Simulation summary

HSE06 run on trirutile Li₂TiF₆, (001)-oriented surface, 18.1 Å film finished: electron affinity = 3.27 eV
HSE06@PBE run on Ga₃PAs₂ (space group Imm2, no. 44), (100)-oriented surface, 3.9 Å film finished: calculated band gap = 2.32 eV
LDA (VWN) run on B2 PdAl (space group Pm3̄m, no. 221), (110)-oriented surface, 4.4 Å film (remark: doubtful: it includes the strain energy of another functional's geometry) finished: surface energy = 1.57 J/m²
r2SCAN run on hcp Al (space group P63/mmc), Cd substituting for Al, 1 in 48 finished: substitution energy = 0.93 eV
vdW-DF-cx run on ordered GaAs₀.₅Sb₀.₅ (space group Pmc2₁, no. 26), (010)-oriented surface, 7.3 Å film finished: ionization potential = 4.44 eV
r2SCAN run on Al₄Ga₂NP₂As₃ (space group Cm, no. 8) finished: formation energy = -0.55 eV per atom
PBE+D3(BJ) run on 3R-WS2 (space group R3m), sheet, 2 layers finished: cleavage energy = 0.57 J/m²
r2SCAN+SOC run on ThCoSn (space group P-62m) finished: density of states within about 0.4 eV of the Fermi level = 0.467 states/eV per atom
PET-OMat-S (machine-learned potential) run on Na₂LiBi₃S₆ (space group C2/m, no. 12) finished: formation energy = -0.74 eV per atom
MACE-MPA-0+D3(BJ) (machine-learned potential) run on W2Se3Te (space group C2/m) finished: formation energy = -0.46 eV per atom
PBE run on TaNb3C4 (space group Pmm2) finished: density of states within about 0.4 eV of the Fermi level = 0.232 states/eV per atom
r2SCAN run on ordered ZnTe₀.₅Se₀.₅ (space group Pmc2₁, no. 26) finished: calculated band gap = 1.69 eV [experimental value: ZnTe0.5Se0.5 (alloy, F-43m): band gap = 2.12 eV]
LDA run on ordered CsMgBr₁.₅I₁.₅ (space group P6̄m2, no. 187), Cu dopant on a Mg site, 1 in 6 finished: net spin moment of the cell = 1 μB, largest spin moment on one atom = 0.324 μB
PBE run on ordered Mg₀.₅Cd₀.₅Te (space group R3m, no. 160), (112̄0)-oriented surface, 9.3 Å film finished: surface energy = 0.25 J/m²
PBEsol run on Ga₆SbBi₅ (space group Pmm2, no. 25), neutral missing Ga atom (site 4 of 4), 24-atom cell finished: density of states within about 0.4 eV of the Fermi level = 0.359 states/eV per atom
LDA run on WSnSe₄ (space group Imma, no. 74) finished: density of states within about 0.4 eV of the Fermi level = 0.451 states/eV per atom